Formula  Space group  Theory  Surface energy [J/m2]
(202̄1) trigonal Sc₇Ta₈N₁₆ surface  P3̄m1, #164  r²SCAN  2.3